Computed values

Within hybrid DFT (HSE06), the point defect Si_Hf in baddeleyite-type HfO2 (charge +1, spin 1/2, about C1 symmetry, nucleus: Hf with 7 O at 2.05 to 2.23 Å, 2.19 Å from the atom with the most spin) (remark: the isotropic part lacks core polarization) is found to have a hafnium-177 hyperfine interaction tensor eigenvalue closest to zero of -8.14 MHz, a ¹⁷⁷Hf A-tensor eigenvalue of intermediate magnitude of -8.83 MHz and a hafnium-177 hyperfine interaction tensor eigenvalue farthest from zero of -9.07 MHz.